DFT results

Formula	Space group	Case	Method	Net spin on the atom (in its Voronoi cell) [electrons]
monoclinic hafnium oxide	-	pair made of a tin atom occupying a hafnium lattice site and a native oxygen interstitial (Sn_Hf–O_i), charge +1, spin 1/2, about C1 symmetry, nucleus: Hf with 8 O at 2.09 to 2.27 Å, 2.16 Å from the atom with the most spin	r2SCAN on HSE06 geometries	-0.013
4H-SiC	P63mc	C on Si's site next to interstitial C, 4H polytype, charge +1, spin 1/2, on the quasi-cubic site of Si, about Cs symmetry, nucleus: C with 1 C at 1.47 Å and 3 Si at 1.92 to 2.04 Å, 2.41 Å from the atom with the most spin	r2SCAN on HSE06 geometries	0.023